- substitutional Y on the B site (Y_B) in freestanding monolayer h-BN: HSE06 (remark: depends on the cell's size; not checked against measurements) ΔHf (q = 0) from hcp Y and α-B 2.93 eV